{"compound": "Br substituting for one Si atom at a depth of 2.5 Å in Si-terminated tetragonal WSi2(112)", "method": "r2SCAN+rVV10 on rescaled rev-vdW-DF2 geometries", "remark": "the same calculation in rev-vdW-DF2 missed its lab check on pure metals; metastable, as a structure with a displaced host atom lies lower", "formation energy of substitutional Br on the Si site relative to HBr(g) − 1/2 H2(g) and Si(s) [eV]": 4.33, "energy of segregation from the corresponding site 4.4 Å deep to this site (negative if favorable) [eV]": -0.11}
{"compound": "rutile TiO2 with 1 Pb for Ti and 2 F for O in 8 formula units", "system": "lowest arrangement found, stress-free, space group Imm2, the ideal rutile cell's axes a ≤ b", "method": "r2SCAN+rVV10", "remark": "not checked against measurements", "lattice constant a [angstrom]": 4.951, "unit-cell dimension b [angstrom]": 4.951, "lattice parameter c [angstrom]": 2.991, "formula-unit volume [Å³]": 36.12, "maximum deviation of the cell angles from 90° [degrees]": 9.8}
{"compound": "MoS2 monolayer after replacement of 2.9 S/nm² with 2 O per S", "system": "removal of one surface atom as MoO3(g), simulation cell with a 1.40 nm² cross-section parallel to the surface", "method": "RPBE//r2SCAN+rVV10", "remark": "not checked against measurements; a rebuilt layer, which a real surface needn't reach; an upper bound; this coverage is unstable against its neighbours, or a lower structure was missed", "ΔE_rem (minimum over sites found, any ligands supplied by the surface) [eV]": 3.00}
{"compound": "gas-phase elimination of atomic hydrogen from AsHF2⁺ yielding AsF2⁺", "method": "ωB97M-V//ωB97X-D3(BJ)", "remark": "not checked against measurements", "dissociation energy D_0 [eV]": 0.94}
{"compound": "fluorinated monoclinic ZrO2(-111), with 18.0 F per nm²", "system": "ligand transfer F* + SiHCl(CH3)2 → Cl* + SiHF(CH3)2, which hands Cl to a top Zr atom (originally bonded to 5 F and 3 O), 1.33 nm² cell", "method": "RPBE//r2SCAN+rVV10", "remark": "r2SCAN+rVV10 missed its lab check on barriers; a lower path may exist; includes a rearrangement after desorption; the starting site has a lower form; the surface is metastable, as it has a lower form", "overall barrier including desorption (largest rise from any state to a later one) [eV]": 2.05}
{"compound": "removal of one fluorine atom from an isolated IrFCl3 molecule to leave IrCl3", "method": "PBE0-D3(BJ)//ωB97X-D3(BJ)", "remark": "not checked against measurements", "bond dissociation energy (BDE) at 0 K [eV]": 3.16}
{"compound": "amorphous In-Ga-Zn oxide (In:Ga:Zn = 1:3:6)", "system": "Zn atom (neighbours O at 1.91, 1.93 and 1.98 Å; nearest metal Zn at 2.87 Å; 3.93 Å from the defect) at an O vacancy holding one H (charge 0; as H on metal; the missing O was bonded to 1 Ga and 3 Zn; nearest metals Zn at 1.8 Å, Ga at 1.9 Å, Zn at 2.2 Å, Zn at 2.7 Å and Zn at 3.5 Å)", "method": "LAK on r2SCAN geometries", "remark": "a learned potential made the glass; it may ionize in a larger cell; this form is never the stable one in HSE06", "s-projected atomic spin population (PAW sphere) [electrons]": 0.013, "p contribution to the atom's net spin in its projector augmented-wave (PAW) sphere [electrons]": 0.015, "d-projected spin population within the atomic PAW sphere [electrons]": 0.011}
{"compound": "aqueous-phase rupture of the W–O linkage in WO2(OH)-OWO2OH, a cluster mimicking WO3, by a pair of HF molecules", "system": "3 extra explicit H2O, [preassociated etchant] = 1 M, via initial coordination of the entering group to the metal", "method": "ωB97M-V/C-PCM//B3LYP-D4", "remark": "this method missed its lab check; no saddle was found, so a constrained structure stands in for it; includes the metal's uptake of water; the metal may hold too few waters; forms with a further bridge, which can be much lower, were left out", "ΔG(TS3, W–O cleavage) vs. separated reactants at 25 °C [kJ mol⁻¹]": -17.7}
{"compound": "gas-phase reaction NI3 → NI2 + I", "method": "r2SCAN-D4//PBE0-D3(BJ)", "remark": "not checked against measurements", "BDE_298 [kJ mol⁻¹]": 73.6}
{"compound": "a 2-atom Ru cluster on bare α-MoO3(010)", "system": "unreacted with the surface", "method": "rev-vdW-DF2", "remark": "the same calculation in r2SCAN+rVV10 missed its lab check; may include a change of the surface itself; an atom lies within the surface", "energy of the heaped or upright form less the flat-lying form [eV]": 0.49}
{"compound": "amorphous oxide of In and Zn in the atomic ratio 1:3", "system": "O atom (bonded to 2 In and 2 Zn; 2.74 Å from the defect) at an O vacancy holding one H (charge -1; as H on metal; the missing O was bonded to 1 In and 3 Zn; nearest metals In at 1.4 Å, Zn at 1.8 Å, Zn at 2.1 Å, Zn at 2.7 Å and Zn at 3.3 Å)", "method": "HSE06 on r2SCAN geometries", "remark": "such values missed their lab check; a learned potential made the glass; it may ionize in a larger cell; metals trap two of the electrons, and in HSE06 such forms are almost never as stable as charge +1; the sign means little, as η is near 1", "¹⁷O NMR quadrupolar coupling parameter C_Q [MHz]": 2.07}
{"compound": "reaction cyclo[CH(SiCl3)CHCHCHCH]* → (Cp)* + SiCl3* on Ni/Si-terminated NiSi(010) (axes b < a < c)", "method": "RPBE//rev-vdW-DF2", "remark": "not checked against measurements", "ΔEr (each adsorbed species calculated separately) [eV]": -0.20}
{"compound": "a-Al2O3 with Mo(110) top and bottom electrodes", "system": "O atom (bonded to 4 Al at 1.90 to 2.06 Å; 3.7 Å into the amorphous Al2O3 from the electrode's outer plane) in a stack", "method": "r2SCAN ΔSCF", "remark": "atoms' shifts narrowly missed their lab check; one small model of the interface; the stack has a lower, rebuilt form; the oxide's binding energies are probably too high", "EB(O 1s) relative to EF, calibrated to one measured peak [eV]": 531.78}
{"compound": "InGaZnO4 (amorphous, quench rate = 3 K/ps)", "system": "In atom (with a share of the trapped electrons; neighbours O at 2.09, 2.11, 2.14 and 2.33 Å; nearest metal Ga at 2.63 Å; 1.98 Å from the defect) at an O vacancy holding one H (charge -1; as H on metal; the missing O was bonded to 2 In, 1 Ga and 1 Zn; nearest metals Zn at 1.7 Å, Ga at 1.7 Å, In at 2.0 Å, In at 2.3 Å and Zn at 3.2 Å)", "method": "HSE06 on r2SCAN geometries", "remark": "such values missed their lab check, which had only other elements; a learned potential made the glass; it may ionize in a larger cell; metals trap two of the electrons, and in HSE06 such forms are almost never as stable as charge +1", "indium-115 quadrupolar coupling C_Q [MHz]": 198, "ηQ": 0.52}
{"compound": "bare TiN(100)", "system": "reaction WCl5 → WCl4* + Cl* at a full inhibitor layer of acetylacetone (enol) (bound by Hacac → C5H7O2* + ½ H2; 3.4 per nm²), 1.78 nm² cell", "method": "rev-vdW-DF2//r2SCAN+rVV10", "remark": "not checked against measurements; the adsorbed precursor is ionized, so this holds only at about one per cell", "barrier height measured from the adsorbed state [eV]": 1.74}
{"compound": "diffusion of the Si self-interstitial along the (113) twin boundary in C54 TiSi2", "system": "a, b, c in order of increasing length", "method": "RPBE", "remark": "not checked against measurements; may depend on the cell's width", "defect segregation energy, E_seg, from the TiSi2 bulk to the boundary (negative for attraction) [eV]": -1.79}
{"compound": "amorphous In-Ga-Zn oxide (In:Ga:Zn = 4:2:3)", "system": "H atom (neighbours Zn at 1.62 Å (which has 3 O), In at 2.01 Å (5 O); nearest O at 2.65 and 2.70 Å) at an O vacancy holding one H (charge +1; as H on metal; the missing O was bonded to 3 In and 1 Zn; nearest metals In at 1.9 Å, Zn at 2.0 Å, In at 2.5 Å, In at 3.1 Å and Zn at 3.5 Å)", "method": "DFT (r2SCAN)", "remark": "such values missed their lab check, which had only other elements; a learned potential made the glass", "C_Q (e²qQ/h) of ²H [MHz]": 0.075, "ηQ": 0.14}
{"compound": "amorphous oxide of In and Ga in the atomic ratio 1:1", "system": "O atom (bonded to 1 In and 2 Ga; 3.14 Å from the defect) at an O vacancy (charge 0; the missing O was bonded to 2 In and 1 Ga; nearest metals In at 1.8 Å, In at 2.3 Å, Ga at 3.0 Å, Ga at 3.1 Å and Ga at 3.3 Å)", "method": "DFT (r2SCAN)", "remark": "not checked against measurements; a learned potential made the glass; with the core hole its sign may differ", "initial-state O 1s core-level shift (CLS) from the mean O binding energy in the defect-free film [eV]": -0.50, "initial-state O 1s core-level shift (CLS) from the same atom's binding energy in the pristine structure [eV]": -0.01}
{"compound": "monoclinic HfO2", "system": "carbon–fluorine complex (C_{O}–F_{i}), charge 0, spin 1/2, on the O site with 3 Hf at a mean 2.08 Å, about C1 symmetry, nucleus: Hf with 7 O at 2.04 to 2.22 Å, 3.29 Å from the atom with the most spin", "method": "DD-PBE0 on HSE06 geometries", "remark": "a lower, rearranged state exists", "Voronoi spin population of the atom [electrons]": 0.012}
{"compound": "isolated system of two neutral vanadium atoms", "system": "lowest state found, E(AB) − E(A) − E(B)", "method": "scalar-relativistic LDA", "remark": "not checked against measurements", "V(r = 0.2 Å) [eV]": 9934.6, "V(r = 0.25 Å) [eV]": 6164.7, "V(r = 0.3 Å) [eV]": 3963.9, "V(r = 0.35 Å) [eV]": 2646.3, "V(r = 0.4 Å) [eV]": 1841.0, "V(r = 0.45 Å) [eV]": 1331.9}
{"compound": "B-Ta2O5", "space_group": "C2/c", "system": "Zn on Ta's site", "method": "hybrid DFT (HSE06)", "remark": "the host's gap is unsure", "double donor level (2+/+) above Ev [eV]": 1.56, "double donor level (2+/+) below Ec [eV]": 3.20, "transition level (+/3-) above Ev [eV]": 1.64, "transition level (+/3-) below Ec [eV]": 3.12}
{"compound": "Pca21-phase ZrO2 doped with 6.25% Gd and 3.12% Si (cation-site basis) and containing 1.56% compensating O vacancies (O-site basis)", "system": "unstressed, one Zr29Gd2SiO63 SQS, uniform polarization inversion, polar → tetragonal → reversed polar", "method": "DFT (LDA)", "remark": "not checked against measurements", "energy barrier for polarization reversal [meV per formula unit]": 30.9, "energy difference between the reversed and initial states at fixed dopant positions [meV per formula unit]": 29.8, "spontaneous polarization Ps (half the switched charge along c) [μC/cm²]": 43.5}
{"compound": "CH2NH(ads) → CHNH(ads) + H(ads) on the Co(0001) surface", "method": "optB88-vdW//rev-vdW-DF2", "remark": "the same calculation in rev-vdW-DF2 missed its lab check", "energy barrier for the surface reaction from the adsorbed initial state [eV]": 0.26, "transition-state level on the energy profile, with the gas-phase reactant as zero [eV]": -1.15}
{"compound": "inverse perovskite Ca3TlN", "system": "r2SCAN-relaxed structure", "method": "hybrid DFT (HSE06)", "areal ballistic conductance for transport normal to the (001) plane [×10¹⁵ S/m²]": 0.332, "areal ballistic conductance for transport normal to the (110) plane [×10¹⁵ S/m²]": 0.433, "areal ballistic conductance for transport normal to the (111) plane [×10¹⁵ S/m²]": 0.501}